| formula | space group | case | functional | ionization potential (IP) [eV] |
|---|---|---|---|---|
| (0 0 1)-oriented Ag2In2TeSe3 surface | C2, #5 | Ag-terminated, with Te beneath, from the bulk band edges | HSE06 | 5.63 |